First-principles data

Formula, Case, Method, Remark, Net spin moment of the cell [μB], Largest spin moment on one atom [μB]
MnPt₂Se₆, "Se_{Pt}⁰ in a sheet, periodic cell with 27 atoms", sX-LDA, -, 9, 4.395
corundum-type In₂S₃, "Bi_{S}, sublattice concentration 1/18", r2SCAN, "doubtful: the moment doesn't fit the electron count, so bands are partly filled on this k-mesh", 0.750, 0.213